DFT results

According to r2SCAN+rVV10, Ti(OiPr)4 adsorbed on bare β-Si3N4(0001) (coverage 0.67 per nm², intact) (remark: the surface is metastable, as it has a lower form) has a shortest Ti-N bond length between adsorbate and surface of 2.00 Å, a shortest O-Si bond length between adsorbate and surface of 1.68 Å, a largest adsorption-induced change in Ti-O bond length of 0.272 Å, a largest adsorption-induced change in C-O bond length of 0.083 Å and a largest adsorption-induced change in C-H bond length of 0.037 Å.